[r2SCAN molecular dynamics] Si(111), with one H on each top Si atom, then modified (added H: 6.9 per nm²), recoil ejection of SiH3 from the surface, kick along the outward normal to the group SiH3 as a whole, which has 1 Si-Si bond to the surface and whose Si lies 0.68 Å below the highest atom, 1.15 nm² cell at 0 K, one trajectory after a recoil of 3.853 eV: increase in potential energy at t = 12.41 fs = 0.78 eV, increase in potential energy at t = 24.79 fs = 1.62 eV, increase in potential energy at t = 40.15 fs = 2.38 eV, increase in potential energy at t = 59.95 fs = 3.00 eV, increase in potential energy at t = 88.55 fs = 3.36 eV